Simulation summary

| compound | system | theory | remark | result |
|---|---|---|---|---|
| stepped (000-1) surface of 4H-SiC (bilayer step height), all other surface sites capped by H | reaction SiH4(g) → SiH3* + H* (dissociative adsorption; SiH3 goes to the Si atom and H to the C atom) at an atom of a step's edge and the lower terrace's nearest (bare Si and bare C), 2.62 nm² surface cell | r²SCAN+rVV10 | - | interatomic distance of the newly created Si-Si bond in the reaction product 2.38 Å; H–C distance for the bond formed in the reaction, in the product 1.10 Å |
| clean Si(001) 2×1 | reaction SiF4(g) → SiF3* + F* (dissociative adsorption; the two halves go to the two atoms of one dimer) at whichever two nearby dimer atoms give the lowest path (bare Si and bare Si), 2.36 nm² surface cell | r²SCAN+rVV10 | - | interatomic distance of the newly created Si-Si bond in the reaction product 2.31 Å; F–Si distance for the bond formed in the reaction, in the product 1.61 Å |
| otherwise H-covered Si0.75Ge0.25(001)-2×1, strained to the lattice of Si (−1.0%) | reaction SiH2Cl2(g) → SiH2Cl* + Cl* (dissociative adsorption) at the two atoms of one dimer (bare Si and bare Si), 2.36 nm² cell | r²SCAN+rVV10 | one random arrangement of the alloy | interatomic distance of the newly created Si-Si bond in the reaction product 2.33 Å; Cl–Si distance for the bond formed in the reaction, in the product 2.08 Å |
| clean Si(001)-2×1, with one Sn atom in the nearest like top site that isn't bonded to the site | reaction SiH3CH3(g) → SiH2CH3* + H* (dissociative adsorption) at the two atoms of one dimer (bare Si and bare Si), 2.36 nm² cell | r²SCAN+rVV10 | - | interatomic distance of the newly created Si-Si bond in the reaction product 2.34 Å; H–Si distance for the bond formed in the reaction, in the product 1.49 Å |